In the lab, unstrained PdSe2 (Pbca) shows a band gap of 0.4 eV (thermal gap). Calculations on 1T-PdSe2 (P-3m1) (+2% uniaxial strain along [0001], other dimensions held) with r2SCAN meta-GGA yield a computed band gap of 0.00 eV.
Calculations on TaW2MoN4 (Pmm2) with HISS yield a computed band gap of 0.00 eV.
Calculations on ordered Mg0.4Zn0.6S0.2Se0.8 (Cm) with CAM-B3LYP yield a computed band gap of 5.47 eV.
Calculations on Ir5CuAl4 (P4/mmm) with HSEsol yield a computed band gap of 0.00 eV.
With DD-r2SCANH, we obtain for CdGaAsSe (R3m) a computed band gap of 1.07 eV.
With DFT (PBEsol), we obtain for AgGa3As2Se2 (P-4m2) (+2.4% biaxial (110) strain at constant perpendicular cell length) a computed band gap of 0.00 eV.
With HSE06 hybrid DFT, we obtain for Cs3RbN6Cl2 (P4) a computed band gap of 5.28 eV.
With evGW@r2SCAN, we obtain for CaInI3 (Cmcm) a computed band gap of 4.94 eV.